Computed values

At the r2SCAN (on a learned potential's structures, which DFT didn't relax again where its forces were small, with any size correction from that potential's own relaxations) level, Ga7AlO12 (space group P-1) shows a migration barrier for interstitial H in all three directions of 1.213 eV.